We ran ωB97M-V//r²SCAN+rVV10 on the etch step (*O)2SiF2 + HF(g) + HF(g) → (*O)SiF3 + *OH + HF(g) (HF breaking the Si-O back bond, with a second HF as the proton's relay; once the site has reacted with 1 HF) on amorphous SiO2 with 4.1 OH per nm² (at a site where one Si atom starts bonded to F at 1.57, F at 1.58, O at 1.59, O at 1.61 Å, 1.45 nm² cell) (remark: not checked against measurements; one patch of a glass that a learned potential made; one site of one small amorphous model; the surface is metastable, as it has a lower form) and found that its co-adsorption energy of both molecules before reaction (negative if bound) is -1.18 eV, its overall reaction energy, separated reactants to separated products is -0.62 eV, its energy of the adsorbed product state with respect to the separated reactants is -1.11 eV and its desorption energy of the gaseous reaction product is 0.49 eV.
When a Zn atom (neighbours O at 1.89, 1.89 and 1.91 Å; nearest metal Ga at 2.99 Å; 2.59 Å from the defect) at an O vacancy (charge +2; the missing O was bonded to 2 In and 1 Zn; nearest metals In at 2.2 Å, In at 2.4 Å, Zn at 2.6 Å, Zn at 3.7 Å and Zn at 3.7 Å) in amorphous InGaZnO4 with a low mass density of 5.53 g cm⁻³ is calculated with r²SCAN (remark: not checked against measurements; a learned potential made the glass; without the cell's charged background, about 0.2 eV higher per unit of positive charge; with the core hole its sign may differ), the initial-state Zn 1s core-level shift (CLS) from the mean Zn binding energy in the defect-free film is 0.79 eV and the Zn 1s binding energy shift in the initial-state approximation, relative to the same atom without the defect is 1.11 eV.
We ran dielectric-dependent range-separated hybrid r²SCAN on the Li adatom defect in free-standing monolayer WSe2 (2H phase) (remark: depends on the cell's size; such values missed their lab check) and found that its (+1/0) thermodynamic transition level above the valence band edge is 1.84 eV, its (+1/0) thermodynamic transition level below the conduction band edge is 0.74 eV and its absolute (+1/0) transition level (vacuum level = 0) is -3.93 eV.
We ran r²SCAN on an unsupported (110) film with a thickness of 1.13 nm, made of molybdenum disilicide in I4/mmm, No. 139 (slab of 5 atomic layers, ordered H adlayer (5.6 atoms/nm²) on the top surface, 300 K, transport along [1-10]) (remark: not checked against measurements) and found that its width-normalised ballistic conductance for a chemical potential shift of -0.2 eV is 5.83 G₀/nm, its width-normalised ballistic conductance for a chemical potential shift of -0.1 eV is 4.82 G₀/nm, its width-normalised ballistic conductance for a chemical potential shift of +0.1 eV is 5.39 G₀/nm and its width-normalised ballistic conductance for a chemical potential shift of +0.2 eV is 6.37 G₀/nm.
When a substitutional ruthenium atom (Ru_Ge) in germanium (uncharged) is calculated with PBEsol (partly with r²SCAN force constants) + T-matrix and Boltzmann transport (remark: the same calculation in r2SCAN missed its lab check; from a small supercell, whose images affect the defect strongly; the host's gap nearly or wholly closes in this functional; sensitive to a small gap between the defect's levels), the defect concentration for a 10% reduction in lattice thermal conductivity at room temperature is 2.7e+19 cm⁻³ and the defect concentration for a 50% reduction in lattice thermal conductivity at room temperature is 6e+20 cm⁻³.
When the fluorine-vacancy pair (F_i–V_Si) in silicon (lowest-energy configuration for each charge state) is calculated with HSE (remark: the spin is unsure), the (0/−1) thermodynamic transition level above the valence band edge is 0.95 eV, the pressure coefficient of the energy separation from the VBM up to the (0/-1) level is 26 meV/GPa and the rate of change with pressure of EC − ET for the (0/-1) level is -44 meV/GPa.
When oxygen trapped by the nitrogen vacancy in hafnium mononitride in Fm-3m, No. 225 is calculated with r²SCAN (remark: not checked against measurements), the log10 of the vacancy concentration per host atom required to trap 50% of the O at 100 °C is -47.3, the log10 of the vacancy concentration per host atom required to trap 50% of the O at 400 °C is -26.6 and the log10 of the vacancy concentration per host atom required to trap 50% of the O at 800 °C is -17.0.
When atomic O adsorbed on bare TiN(111), ending in Ti (surface coverage 1.08 /nm²) is calculated with r²SCAN+rVV10 (remark: the slab's magnetism is unchecked; the slab's magnetism is probably much exaggerated), the Bader net charge on the adsorbed molecule or its fragments is -1.28 e, the adsorbate-induced work function change is -0.04 eV and the absolute value of the Hirshfeld magnetic moment on the adsorbate is 0.04 Bohr magnetons.
We ran ωB97M-V//ωB97X-D3(BJ) on the gas-phase dissociative electron attachment e⁻ + Ru(allyl)Br(CO)3 → RuBr(CO)3 + allyl⁻ (remark: not checked against measurements) and found that its 0 K thermochemical limit for the reaction is 2.05 eV.
We ran PBEsol ΔSCF on r²SCAN+rVV10 geometries on a surface O atom (bonded to 3 Hf; 3.9 Å below the adsorbate-free surface's top heavy atom) beside intact adsorbed AlMe3 on amorphous HfO2 with a surface OH density of 6.7 nm⁻² (at a coverage of 0.84/nm²) (remark: its lab check passed, but had no case like this; one small patch, and a learned potential made the glass; a bond of the surface opens) and found that its binding energy Eb of the oxygen 1s level with respect to the vacuum level of the surface without adsorbates (calibrated to one measured line) is 534.42 eV and its ΔBE(O 1s) vs. the substrate peak is -0.09 eV.
When an O atom (in C6H18N3O3Zr; bonded to 2 O) of the adsorbed product of the step O-Zr(NMe2)3* + O3 → O-Zr(NMe2)2(NMeCH2-OOOH)* (earlier: Zr(NMe2)4 binds at O-H and loses NMe2 as HNMe2) on hydroxylated monoclinic ZrO2(-111), with 4.5 bridging OH per nm² (coverage 0.75 per nm²) is calculated with r²SCAN ΔSCF on r²SCAN+rVV10 geometries (remark: not checked against measurements; the product may have lower forms), the initial-state part of the O 1s shift (relative to O bonded to 2 O in gaseous O3) is -4.53 eV.
When breakdown of Al(C2H5)3Cl already adsorbed on Al/Ir-terminated IrAl(110) into Al(C2H5)2Cl* and C2H5* is calculated with optB88-vdW//rev-vdW-DF2 (remark: the same calculation in rev-vdW-DF2 missed its lab check; a bond is so stretched that an adsorbate may be little more than its pieces; the barrier may be far too high, as the path may not begin at the reactant's lowest pose; the path may not begin at the reactant's pose; no saddle was found on the path), the forward barrier on the proposed reaction coordinate, measured from the adsorbed reactant is 0.33 eV.
When interstitial C in a stack of orthorhombic Hf0.5Zr0.5O2 between TiN(111) electrodes with 5.6 more O per nm² (interface #1, 1.4 Å from the electrode's outermost atomic layer, 6.3×10¹³/cm²) is calculated with GGA-PBEsol (remark: one site in one model; the defect moves or rebonds away from this site), the number of electrons the electrode gains from the defect, from Bader analysis is -0.55 and the Bader charge on C is -1.87 e.
When gaseous B(OH2) (name: aquaboron) is calculated with ωB97M-V//ωB97X-D3(BJ) (remark: not checked against measurements; the neutral has a lower form), the vertical ionisation energy (VIE) is 6.35 eV, the first adiabatic ionization energy is 6.10 eV and the adiabatic electron affinity (AEA) with the anion as a loose complex of fragments is 5.76 eV.
We ran r²SCAN-D4/SMD//B3LYP-D4 on the aqueous cleavage of the B-O bond of [B(OH)F2-OSiH3]⁻ (a cluster model of borosilicate glass) by HF2⁻ (3 further explicit waters, etchant at 1 mol/L, an alternative to the lowest path found, dissociative path) (remark: this method missed its lab check; continuum solvation is poor at so high a charge) and found that its Gibbs energy of activation at 25 °C taken as the largest increase from the reactants or any preceding minimum is 83.7 kJ mol⁻¹.
We ran r²SCAN on r²SCAN+rVV10 geometries on the adsorbed product of the step OH* + MeSO3H → O3SMe* + H2O on hydroxylated hexagonal La2O3(0001), with 10.0 OH per nm² (coverage 0.83 per nm²) (remark: one of several forms of this termination; the surface is metastable, as it has a lower form; the product may have lower forms) and found that its change in the vacuum energy level from the adsorbate-free to the adsorbate-covered surface is 0.13 eV.
When Al at the Σ7 (21-30)[0001] symmetric tilt grain boundary in hcp Ru (one solute atom per 0.61 nm²) is calculated with r²SCAN (remark: only its sign was checked against measurements; the host has moments that may be an artifact), the Rice-Wang change in cleavage work per impurity atom (negative when embrittling), impurity at its minimum-energy site on either cleaved surface is -0.65 eV and the work of separation with solute minus that without, per area (solute at the most stable site of either fracture surface) is -0.17 J m-2.
We ran DD-RSH-CAM on a substitutional germanium impurity at the silicon site (Ge_Si) in beta-silicon nitride and found that its (0/−2) thermodynamic transition level above the valence band edge is 5.55 eV and its (0/−2) thermodynamic transition level below the conduction band edge is 1.34 eV.
We ran rev-vdW-DF2 on TaCpN(CO) adsorbed on N-terminated ε-TaN(10-11) and found that its smallest bond length between Ta of the adsorbate and N of the surface is 2.02 Å, its minimum Ta(ads)-Ta(surf) bond distance is 2.91 Å, its smallest bond length between C of the adsorbate and Ta of the surface is 2.21 Å, its smallest bond length between O of the adsorbate and Ta of the surface is 2.06 Å, its smallest bond length between N of the adsorbate and Ta of the surface is 1.96 Å and its maximum Ta-C bond length within the adsorbate is 2.45 Å.
When an isolated pair of neutral Be and Ca atoms (lowest electronic state found, classical scattering by the repulsive part of the potential, by centre-of-mass energy) is calculated with scalar-relativistic CCSD(T) (remark: not checked against measurements; less sure, as one determinant describes the pair poorly), the diffusion cross section at 100 eV is 1.97 Å², the diffusion cross section at 300 eV is 0.929 Å², the diffusion cross section at 1000 eV is 0.355 Å² and the diffusion cross section at 3000 eV is 0.128 Å².
When *CH3N(C)CH2CH2NC → *CH3N(C)CH2CHNC + *H on the Al/Co-terminated CoAl(110) facet is calculated with harmonic transition-state theory on r²SCAN+rVV10//rev-vdW-DF2 (remark: the same calculation in rev-vdW-DF2 missed its lab check on barriers; the slab's lower magnetic state isn't used), the decadic logarithm of the forward rate coefficient in s⁻¹ at 200 °C is 0.1, the decadic logarithm of the forward rate coefficient in s⁻¹ at 300 °C is 2.4, the decadic logarithm of the forward rate coefficient in s⁻¹ at 400 °C is 4.1 and the 300 °C reverse rate constant per site at unit coverages, log10(k/s⁻¹) is 1.4.
When the gas-phase ion-pair formation e⁻ + InMe2(OSiH3) → InMe2⁺ + SiH3O⁻ + e⁻ is calculated with B2GP-PLYP-D3(BJ)//ωB97X-D3(BJ) (remark: not checked against measurements), the 0 K thermochemical limit for the reaction is 6.95 eV.
We ran rev-vdW-DF2 on SiCl3CH3/Ni(111) (remark: this method missed its lab check) and found that its binding energy to the surface (negative if bound) is -0.48 eV and its E_f (vs. CH4(g), SiH4(g), HCl(g), H2(g)) is -2.86 eV.
When one Mg atom filling a single Si vacancy 3.0 Å beneath the Co/Si-terminated (100) facet of CoSi is calculated with RPBE on rescaled rev-vdW-DF2 geometries (remark: the same calculation in rev-vdW-DF2 missed its lab check on pure metals), the E_segr from a like site at 4.4 Å depth to this site (negative if exothermic) is 0.00 eV.
When hfac* + HCOOH* → Hhfac* + HCOO* on Rh(211) (Hhfac: hexafluoroacetylacetone (enol), hfac: hexafluoroacetylacetonate) is calculated with harmonic transition-state theory on RPBE//rev-vdW-DF2, the log₁₀(k1/s⁻¹), forward step, per site with θ = 1 for each adsorbed reactant, T = 200 °C is 13.0, the log₁₀(k1/s⁻¹), forward step, per site with θ = 1 for each adsorbed reactant, T = 300 °C is 13.1, the log₁₀(k1/s⁻¹), forward step, per site with θ = 1 for each adsorbed reactant, T = 400 °C is 13.1 and the 300 °C reverse rate constant per site at unit coverages, log10(k/s⁻¹) is 5.4.
When Al/GaS monolayer with one upper-face S monovacancy (one Al atom, no substrate) is calculated with rev-vdW-DF2 on r²SCAN+rVV10 geometries (remark: the same calculation in r2SCAN+rVV10 missed its lab check; a lower state that displaces an atom of the sheet isn't counted), the E_bind at the most favourable binding site, free-atom reference, positive when bound is 1.77 eV and the energy of the most strongly bound site measured from the adatom state on the pristine sheet is -0.77 eV.
We ran ωB97M-V//ωB97X-D3(BJ) on the reaction SbClBr⁺(g) → SbCl⁺(g) + Br(g) (remark: not checked against measurements) and found that its D(0 K) is 2.73 eV.
When WO(OH)Cl2/W(110) is calculated with rev-vdW-DF2 (remark: some starts fell apart, so it may be short-lived), the minimum W(ads)-W(surf) bond distance is 2.58 Å, the smallest bond length between Cl of the adsorbate and W of the surface is 2.50 Å, the smallest bond length between O of the adsorbate and W of the surface is 1.95 Å, the W-Cl bond length of the adsorbed species is 2.44 Å, the W-O bond length of the adsorbed species is 1.90 Å and the O-H bond length of the adsorbed species is 0.97 Å.
When interstitial hydrogen near the interface between Al2O3 and Si(001) (7.9 Å into the Si from interface 2, the lower (001) face of Si against Al2O3, bonded to 2 Si at charge +1, bonded to 1 Si at charge -1) is calculated with HSE (remark: one site in one model; this method missed its lab check; includes rebonding), the configuration-coordinate difference ΔQ between the +1 and -1 charge states is 7.2 amu^½ Å.
We ran PBEsol on r²SCAN geometries on an interstitial Ga atom in amorphous SiOC with 9% C and no H (q = +1, mean over supercells) (remark: not checked against measurements; the glass is a bond-switching model) and found that its migration barrier over 10 Å from the lowest-energy site is 0.48 eV.
We ran vdW-DF2 on HfCl4 adsorbed on bare Cu(110) (coverage 0.93 per nm², intact) (remark: the same calculation in r2SCAN+rVV10 missed its lab check) and found that its ΔE_ads (negative means binding) is -0.69 eV.
We ran r²SCAN-D4//ωB97X-D3(BJ) on the gas-phase dissociative electron attachment e⁻ + Co(MeCp) → Co + MeCp⁻ (remark: not checked against measurements) and found that its 0 K thermochemical limit for the reaction is 1.21 eV.